DFT results

rSCAN run on 4H-copper (#194), neutral oxygen interstitial, 36 atoms per supercell finished: density of states within about 0.4 eV of the Fermi level = 0.268 states/eV per atom
DFT-PBEsol run on L12 TiZn3, zirconium at the titanium position, 12.5% Zr doping finished: density of states within about 0.4 eV of the Fermi level = 0.704 states/eV per atom
DFT-PBE run on C15 NbCr2 (Fd-3m), Ti substituting for Cr, 1 in 16 finished: density of states within about 0.4 eV of the Fermi level = 0.933 states/eV per atom
DFT-PBE run on FeCoNi (#107), neutral carbon interstitial, 27 atoms per supercell finished: density of states within about 0.4 eV of the Fermi level = 1.064 states/eV per atom, spin polarisation near the Fermi level = -56.09 %, net spin moment of the cell = 41.19 μB, largest spin moment on one atom = 2.651 μB
rev-vdW-DF2 run on TaMoS2Se2 (#187) finished: density of states within about 0.4 eV of the Fermi level = 0.467 states/eV per atom
DFT (r2SCAN) run on wilkmanite (Ni3Se4) (C2/m), S substituting for Se (5-fold site), 6.25% S finished: density of states within about 0.4 eV of the Fermi level = 0.611 states/eV per atom
DFT-PBEsol run on bcc molybdenum, lead at a substitutional site, 1 out of 32 finished: density of states within about 0.4 eV of the Fermi level = 0.618 states/eV per atom
DFT (LDA) run on Hf2SSe2Te (#156) (remark: doubtful) finished: density of states within about 0.4 eV of the Fermi level = 0.166 states/eV per atom
optB88-vdW run on RuCuAl4 (#97) finished: density of states within about 0.4 eV of the Fermi level = 0.490 states/eV per atom
DFT-PBE run on ZrCuSiAs (#129), neutral copper antisite on the silicon site, 32 atoms per supercell finished: density of states within about 0.4 eV of the Fermi level = 0.242 states/eV per atom
DFT-PBE run on MgCu3S2Se2 (#156), silver at the magnesium position, 1 out of 4 finished: density of states within about 0.4 eV of the Fermi level = 0.658 states/eV per atom
DFT-PBE run on chromium metal (Cr) (#229), titanium at a substitutional site, 1 out of 32 (remark: doubtful) finished: density of states within about 0.4 eV of the Fermi level = 0.728 states/eV per atom